NTi (Fm-3m), tensile loading in the [111] direction, uniaxial stress state; DFT (r2SCAN) (remark: past the first instability in r2SCAN); strain energy (at 32.5% tensile strain) 1098.2 meV/atom; strain energy (at 35% tensile strain) 1243.4 meV/atom; strain energy (at 37.5% tensile strain) 1392.4 meV/atom; strain energy (at 40% tensile strain) 1543.9 meV/atom; strain energy (at 42.5% tensile strain) 1696.9 meV/atom; strain energy (at 45% tensile strain) 1849.6 meV/atom
monoclinic HfO2 (P21/c), P on O's site, on the O site with 4 Hf neighbours at a mean 2.20 Å, net spin 0 μB at charge +3 and 1 μB at charge +2, in a metastable form at charge +2; hybrid DFT (HSE06) (remark: it has rearranged away from the named sites; one charge is never the lowest (negative U); such energies were too low in their lab check); vertical emission energy if radiative (electron capture at charge +3) 0.22 eV; vertical photoionization energy (electron release from charge +2) 2.40 eV
low-cristobalite SiO<sub>2</sub> (101) facet terminated by single silanols at 4.9/nm², C atom (in a molecule with no bond to the surface; bonded to 3 F and C; one of 2 alike) of intact adsorbed hexafluoroacetylacetone (enol), coverage = 0.61/nm2; PBEsol ΔSCF on r²SCAN+rVV10 geometries (remark: not checked against measurements); core-level C 1s binding-energy shift (relative to C bonded to 3 F and C in gaseous Hhfac, 1.32, 1.34, 1.35 and 1.54 Å from its heavy neighbours) -0.01 eV
B-O<sub>5</sub>Ta<sub>2</sub>, vanadium dopant on a Ta site; hybrid DFT (HSE06); distance from the V atom to its nearest neighbour, O (charge -2) 1.88 Å; displacement of the V atom from the lattice site (charge -2) 0.10 Å; distance from the V atom to its nearest neighbour, O (charge -3) 1.99 Å; displacement of the V atom from the lattice site (charge -3) 0.13 Å
surface reaction between RuCl4* and AlH2* giving AlH2Cl* and RuCl3* on ruthenium (0001); RPBE//rev-vdW-DF2 (remark: this method puts whole depositions too far uphill); reaction energy (each species adsorbed separately) -0.75 eV
β-Si<sub>3</sub>N<sub>4</sub>(0001) bearing 6.0 NH<sub>2</sub> groups and 6.0 NH groups per nm², reaction N-BCl2* + NH3 → N-BCl(NH2)* + HCl (co-reactant's ligand exchange; following N-H* + BCl3 → N-BCl2* + HCl; the grafted B is bonded to one NH of the surface), cell cross-section 1.50 nm² parallel to the surface; transition-state theory on RPBE//r²SCAN+rVV10 (remark: r2SCAN+rVV10 missed its lab check on barriers; the products lie above the transition state); log10 of the rate of crossing the barrier in s⁻¹ (from the gas at 1 Torr, per free site, 200 °C) -0.4; log10 of the rate of crossing the barrier in s⁻¹ (from the gas at 1 Torr, per free site, 300 °C) -0.1; log10 of the rate of crossing the barrier in s⁻¹ (from the gas at 1 Torr, per free site, 400 °C) 0.1; log10 of the rate constant of crossing the barrier in s⁻¹ (from the adsorbed state, 100 °C) 8.8
surface reaction SiHI<sub>3</sub>_ads → SiHI<sub>2</sub>_ads + I_ads on single-crystal Cu(111); RPBE//rev-vdW-DF2 (remark: it probably has a faster way to split; a reactant or product has no intact minimum; the reactant is unbound in this method, so this means little); activation barrier from the adsorbed reactant 0.09 eV
two-atom system of uncharged K and Ta in free space, lowest-energy electronic state found; scalar-relativistic r²SCAN; highest occupied orbital energy (0.7 Å apart) -4.77 eV; highest occupied orbital energy (0.8 Å apart) -5.09 eV; highest occupied orbital energy (0.9 Å apart) -4.67 eV; highest occupied orbital energy (1 Å apart) -4.54 eV; highest occupied orbital energy (1.1 Å apart) -3.68 eV; highest occupied orbital energy (1.2 Å apart) -4.13 eV
Co at the Cu/β-Si<sub>3</sub>N<sub>4</sub> coincidence phase boundary, (111) plane of Cu against (0001) plane of β-Si<sub>3</sub>N<sub>4</sub>, most stable interstitial site, solute density one per 0.50 nm², cells matched 9:1 at the surfaces, in-plane twist 0°, Si<sub>3</sub>N<sub>4</sub> strains -0.3% and -0.3%; DFT (r2SCAN) (remark: not checked against measurements; an idealized interface, with no sites tried inside the Si3N4); segregation energy from a substitutional site in bulk Cu (negative if bound) 0.44 eV
subsurface interstitial H under the Al/Sc-terminated Al3Sc(111) surface, 1.1 H atoms/nm², most stable site 2.15 to 4.3 Å deep; BEEF-vdW on rescaled rev-vdW-DF2 geometries (remark: the same calculation in rev-vdW-DF2 missed its lab check on pure metals); absorption energy (H taken from gaseous ½ H2, negative if exothermic) 0.62 eV; energy relative to H on the surface 0.96 eV
the gas-phase insertion Si(CH3)4 + SiH2 → CH3SiH2Si(CH3)2CH3; ωB97X-D3(BJ); Hirshfeld charge on the less positive Si at the reaction site in the product 0.21 e; Hirshfeld charge on the more positive Si at the reaction site in the product 0.29 e
uncovered (111) face of CoSi<sub>2</sub> with a terminal silicon–cobalt–silicon trilayer, O atom (in CO; bonded to C) of reacted W(CO)6 (split into C5O5W (on Co and Si) and CO (on Co)), coverage = 0.91/nm2; r²SCAN on r²SCAN+rVV10 geometries (remark: other products may be lower); Bader charge of O (ground state) -1.14 e; Bader charge of O (with the core hole, counting its charge) -0.72 e; adsorbate's gain of Bader electrons with the core hole (which overstates the charge transfer) 0.98
a free-standing (001) film of 6 cation layers cut from polar orthorhombic (Pca21) Hf0.5Zr0.5O2, polar axis c, Hf and Zr in alternate planes, 1×2 cell, with 2 × (OH⁻ added on the positive face and H⁺ added on the negative face), doped with 1 Ge for Hf per 53 Å² cell, dopants in the middle layers; r²SCAN+rVV10 (remark: not checked against measurements; sensitive to the arrangement of H; its sign can depend on which middle layer the dopants took); change on doping in the vacuum-level step (polarization's positive face minus polarization's negative face) 0.47 eV
splitting of chemisorbed SiCl<sub>3</sub>I into adsorbed SiCl<sub>3</sub> and an iodine adatom on Si-terminated MoSi<sub>2</sub>(112) with the tetragonal structure; RPBE//rev-vdW-DF2; energy of the transition state relative to the gas-phase reactant 0.85 eV
O vacancy in low-density a-InGaZnO<sub>4</sub> (density 5.24 g/cm³), model 5 (168 atoms/cell); r²SCAN + transition-state theory (remark: a learned potential made the glass; not checked against measurements; corrected for the glass's own relaxation); log10 of the defect's diffusivity in cm²/s (charge +2, at 100 °C) -27.1; log10 of the defect's diffusivity in cm²/s (charge +2, at 200 °C) -21.3; log10 of the defect's diffusivity in cm²/s (charge +2, at 300 °C) -17.5; log10 of the defect's diffusivity in cm²/s (charge +2, at 400 °C) -14.9
Ag (Fm-3m), F<sub>i</sub> migration; PBEsol on rescaled r²SCAN geometries (remark: not checked against measurements); migration barrier for diffusion in three dimensions (without zero-point energy) 0.31 eV; migration barrier for diffusion in three dimensions (with zero-point energy from r2SCAN) 0.31 eV